VLiNa2S2Se2 [#3] by PBEsol -> theoretical band gap 1.65 eV
In7Zn2 [P-31m], on the lattice of In7Pb2 by HSE06 -> theoretical band gap 0.00 eV